{"compound": "CoCdO₂", "space_group": "R3̄m, No. 166", "method": "MACE-MPA-0 (machine-learned potential)", "remark": "without LO-TO splitting", "highest zone-center phonon frequency [cm-1]": 468}
{"compound": "Au3In2Ga4", "space_group": "P-3m1", "method": "MACE-MPA-0 (machine-learned potential)", "remark": "without LO-TO splitting", "highest zone-center phonon frequency [cm-1]": 143}
{"compound": "Sn₅S₇Se₃", "space_group": "Cm, No. 8", "method": "PET-OMAD-S+D3(BJ) (machine-learned potential)", "remark": "without LO-TO splitting", "highest zone-center phonon frequency [cm-1]": 319}
{"compound": "Al₅P₂As₃", "space_group": "I4̄m2, No. 119", "method": "DFT (PBEsol)", "remark": "without LO-TO splitting", "highest zone-center phonon frequency [cm-1]": 440}